Computed values

NdCdPO [R-3m]; r2SCAN; electron effective mass in the ab plane: 0.75 m_e; electron effective mass m_e* along the c direction: 1.1 m_e
Lu2CuO4 [I4/mmm]; r2SCAN; dE_g/dP: 0.9 meV/GPa; calculated dE_g/d ln V: -0.15 eV; calculated logarithmic volume derivative of the minimum direct bandgap: -0.01 eV; relative change in magnetic moment per unit volumetric strain, (dM/M)/(dV/V): 0.21; bulk modulus −V(∂P/∂V): 167 GPa
(NH4)2PO2NH2S [P-1]; r2SCAN+rVV10; m_e* (DOS): 0.46 m_e; effective density of states in the conduction band at 300 K: 7.9e+18 cm^-3; energy separation to the next conduction band: 1.25 eV; hole effective mass m_p*: 5.9 m_e; density of states effective mass of holes: 5.4 m_e; valence-band effective DOS at 300 K: 3.1e+20 cm^-3
Ca2Cr3O8 [P-1]; r2SCAN+U; rigidity modulus: 58.5 GPa; Young's modulus E: 154 GPa; Poisson's coefficient ν: 0.32; ρ_calc: 3.97 g/cc; bulk modulus −V(∂P/∂V): 140 GPa; universal elastic anisotropy index: 1.0
PbTcO3 [Fd-3m]; r2SCAN; ε_2^inter(0.5 eV): 20; ε_2^inter(0.75 eV): 12; ε_2^inter(1 eV): 6.8; ε_2^inter(1.25 eV): 6.1; ε_2^inter(1.5 eV): 6.6; ε_2^inter(2 eV): 3.7
Ni3Te2 [R32]; r2SCAN; V_zz at the Ni nucleus: 2.17 ×10²¹ V/m²; EFG asymmetry parameter η at the Ni site: 0.87; absolute value of the nuclear quadrupole coupling constant of nickel: 8.51 MHz; Ni NQR frequency ν_NQR (highest line): 4.76 MHz; V_zz at the Te nucleus: 2.18 ×10²¹ V/m²; EFG asymmetry parameter η at the Te site: 0.00
Zr3Ni2Ga4 [C2/m]; r2SCAN; Zr 4d projected DOS at the Fermi level (states/eV per Zr atom): 0.72; Ni 3d projected DOS at the Fermi level (states/eV per Ni atom): 0.63; Ga 4s projected DOS at the Fermi level (states/eV per Ga atom): 0.016; Ga 4p projected DOS at the Fermi level (states/eV per Ga atom): 0.24
Sr2Mn3Sb2O2 [I4/mmm]; r2SCAN (remark: metallic, and in good metals electrons carry most of the heat); Pugh's ratio B/G: 1.47; longitudinal sound velocity: 4.48 km s⁻¹; shear-wave speed c_s: 2.67 km s⁻¹; v_m: 2.96 km s⁻¹; Debye temp.: 325 K; minimum lattice thermal conductivity κ_min: 0.74 W/m·K
MoMnRhGe [F-43m]; r2SCAN; unscreened Drude ħω_p: 2.58 eV; lowest plasmon frequency: 19.53 eV; solar absorptance of an opaque sample: 47 %; T_vis of a 10 nm film: 15 %; average interband ε₂ between 800 and 2500 nm: 19
Ni5Cu3 [Cmmm]; r2SCAN; mean atomic volume: 10.8 Å^3/atom
MgPt2In [Pmm2]; r2SCAN; average QTAIM charge of Mg: 1.63 e; average QTAIM charge of Pt: -1.25 e; average QTAIM charge of In: 0.86 e
Sc3CoIr2 [Cmmm]; r2SCAN; first-neighbor distance r(Sc–Co): 2.73 Å; first-neighbor distance r(Sc–Ir): 2.75 Å
La12InSi6 [Im-3]; r2SCAN; unscreened plasma frequency: 1.36 eV; root-mean-square Fermi velocity: 2.23 ×10⁵ m/s; bulk resistivity × electron mean free path: 60.9 ×10⁻¹⁶ Ω m²
Cs2KLuI6 [Fm-3m]; r2SCAN+rVV10; ΔE_f: -1.67 eV atom⁻¹
Y2Te3 [C2/m]; r2SCAN+rVV10; average QTAIM charge of Y: 1.86 e; average QTAIM charge of Te: -1.24 e
RhBrCl2 [C2/m]; r2SCAN+rVV10; mean atomic volume: 23.1 Å^3/atom
Zr7Co3 [P63mc]; r2SCAN; Zr 4d electron count per atom (filled states): 3.1; occupied Zr 4d band centre relative to E_F: -1.75 eV; Co 3d electron count per atom (filled states): 7.9; occupied Co 3d band centre relative to E_F: -1.96 eV
LaY2Co6 [P6/mmm]; r2SCAN; La 5d electron count per atom (filled states): 2.5; occupied La 5d band centre relative to E_F: -2.34 eV; La 4f electron count per atom (filled states): 0.2; occupied La 4f band centre relative to E_F: -1.71 eV; Y 4d electron count per atom (filled states): 2.1; occupied Y 4d band centre relative to E_F: -2.24 eV
C4H2Cl2N2S [P21/c]; HSE06; calculated VBM–CBM gap: 3.36 eV
K3HoOs2O9 [P-3m1]; r2SCAN (remark: 4f levels left out); density of states at the Fermi level with spin-orbit coupling: 0.24 per eV per atom
GaGeV8S16 [P-4m2]; r2SCAN; bulk modulus B_0: 72 GPa
MgPd3Sb [P2/m]; r2SCAN; unscreened Drude ħω_p: 4.13 eV; lowest bare plasma energy over all polarisations: 3.50 eV; −ε_1/ε_2 at 633 nm: 0.30; solar absorptance of an opaque sample: 39 %; T_vis of a 10 nm film: 26 %; hyperbolic bandwidth: 0.00 eV
NiAuO2 [P63/mmc]; r2SCAN+U; Re ε_r at 633 nm wavelength: 0.96; imaginary part of the dielectric function at 633 nm: 3.5
Y6Bi2AsTe3 [C2/m]; r2SCAN+rVV10; occupied Te 5p band centre relative to E_F: -4.30 eV